Calculated properties

Eu-substituted m-phase ZrO₂ (P21/c) with a Eu cation fraction of 6.25% and a compensating O-vacancy fraction of 1.56%, stress-free, one quasi-random Zr30Eu2O63 cell by r²SCAN+rVV10 => mean Born effective charge of Eu 4.00 e, mean Born effective charge of Zr 5.27 e, mean Born effective charge of O -2.64 e